Calculated properties

Au2 Se4 Sn1 Sr1(010) (space group I222), 7.9 Å film by DFT-HSE06 => ionization potential 6.1 eV
F1 O4 Rb3(100) (space group I4/mmm), 10.1 Å film by DFT-r2SCAN => mean nearest-neighbor separation 2.016 Å, vertical distance between the film's topmost and bottommost nuclei 8.158 Å, minimum distance between any two atoms 1.306 Å